Computed values

Compound, Case, Method, Remark, Result
polar orthorhombic (Pca21) HfO2 with Gd on 6.25% of the cation sites and Nb on 6.25% of the cation sites, "stress-free, one quasi-random Hf28Gd2Nb2O64 cell, single domain, axis 1 the long one and 3 along the polarization as counted from fluorite", PBEsol, not checked against measurements, e33 -1.42 C/m2; e31 -1.70 C/m2; e32 -1.49 C/m2; e15 -0.24 C/m2; e24 0.74 C/m2
polar orthorhombic (Pca21) Hf0.75Zr0.25O2 with La on 6.25% of the cation sites and compensating vacancies on 1.56% of the O sites, "stress-free, one quasi-random Hf23Zr7La2O63 cell, single domain, axis 1 the long one and 3 along the polarization as counted from fluorite", LDA, not checked against measurements, e33 -1.59 C/m2; e31 -1.20 C/m2; e32 -1.48 C/m2; e15 -0.17 C/m2; e24 0.68 C/m2
La-substituted wurtzite AlN (16.7% cation-site substitution), "(0001) film at -2% biaxial strain, one quasi-random Al40La8N48 cell, single domain", LDA, not checked against measurements, "e33 1.08 C/m2; e31 -0.75 C/m2; e15 -0.79 C/m2; e31,f -1.13 C/m2"
"Ti-substituted Pca2₁ Hf0.5Zr0.5O2, 12.5% of cation sites", "(001) film at 0% biaxial strain, one quasi-random Hf14Zr14Ti4O64 cell, single domain, axis 1 the long one and 3 along the polarization as counted from fluorite", PBEsol, not checked against measurements, e33 -2.07 C/m2; e31 -3.23 C/m2; e32 -2.40 C/m2; e15 -0.53 C/m2; e24 0.75 C/m2
wurtzite-structure Al0.75Sc0.25N with 6.25% cation-site occupancy by hafnium and 2.08% charge-compensating metal-site vacancies, "(0001) film at -2% biaxial strain, one quasi-random Al32Sc12Hf3N48 cell, single domain", PBEsol, not checked against measurements, "e33 2.39 C/m2; e31 -0.75 C/m2; e15 -0.37 C/m2; e31,f -2.15 C/m2"
Pca21-phase ZrO2 doped with 12.5% La and 6.25% Ce (cation-site basis) and containing 3.12% compensating O vacancies (O-site basis), "stress-free, one quasi-random Zr26La4Ce2O62 cell, single domain, axis 1 the long one and 3 along the polarization as counted from fluorite", HSE06, not checked against measurements; the polar phase is strongly distorted, e33 -0.77 C/m2; e31 -0.96 C/m2; e32 -0.95 C/m2; e15 0.11 C/m2; e24 0.46 C/m2
"polar orthorhombic (Pca21) Hf0.5Zr0.5O2 with Y on 6.25% of the cation sites, Gd on 6.25% of the cation sites and compensating vacancies on 3.12% of the O sites", "stress-free, one quasi-random Hf14Zr14Y2Gd2O62 cell, single domain, axis 1 the long one and 3 along the polarization as counted from fluorite", r2SCAN+rVV10, not checked against measurements, e33 -0.79 C/m2; e31 -0.07 C/m2; e32 -1.20 C/m2; e15 0.21 C/m2; e24 0.72 C/m2
Zn-Si co-doped wurtzite GaN with 8.33% Zn and 8.33% Si on the cation sites, "(0001) film at +2% biaxial strain, one quasi-random Ga40Zn4Si4N48 cell, single domain", r2SCAN, not checked against measurements, "e33 0.93 C/m2; e31 -0.20 C/m2; e15 -0.16 C/m2; e31,f -0.43 C/m2"